First-principles data

β-Si3N4(0001) surface terminated with 6.0 NH2 and 6.0 NH per nm², band of the rock of CH3 bonded to N (the 3rd highest in wavenumber of 3 such; 4 modes per cell) at the reacting site before the step N-Hf(NH2)(NMe2)2* + NH3 → N-Hf(NH2)2(NMe2)* + HNMe2 (earlier: Hf(NMe2)4 binds at N-H and loses NMe2 as HNMe2, then NH3 replaces the grafted group's NMe2 with NH2, releasing HNMe2), cell covering 1.5 square nanometres | rev-vdW-DF2 (remark: not checked against measurements) | IR intensity per cell with the field normal to the surface 1.7 km/mol
the aqueous cleavage of the Si-O bond of Si(CH3)(OH)2-OSiH3 (a cluster model of a low-k organosilicate) by HF, 2 further explicit waters, etchant at 1 mol/L, associative path | ωB97M-V/SMD//B3LYP-D4 (remark: this method missed its lab check) | G_rel of the reactant complex (RC) at 25 °C, with the infinitely separated reactants set to zero 21.1 kJ mol⁻¹ | G_rel of the 1st TS (Si–F formation with 2-fold H transfer, 25 °C, separated reactants as reference) 69.6 kJ mol⁻¹ | ΔG of the first intermediate (adduct) vs. separated reactants at 25 °C 65.8 kJ mol⁻¹ | free energy at 25 °C of the second activated complex (2 hydrogen transfers) relative to the sum of the individual reactant free energies 67.5 kJ mol⁻¹ | ΔG(IM2) relative to isolated reactants (adduct, T = 25 °C) 43.9 kJ mol⁻¹ | Gibbs free energy change from the separated reactants to the product complex at 25 °C 10.7 kJ mol⁻¹